Computed values

YIr2Si2 [I4/mmm], under 3 GPa by DFT (r2SCAN) → lowest optical phonon frequency at Γ (imaginary shown as negative) 111.4 cm⁻¹